Computed values

1. GeVO(PO4) (P-1): r²SCAN+U shear modulus 46 GPa, Young's modulus 101 GPa
2. perovskite neodymium scandium oxide: PBE0 electronic permittivity 4.22, lowest optical vibration at Γ 91 cm⁻¹, highest vibration at Γ, with the longitudinal shift 675 cm⁻¹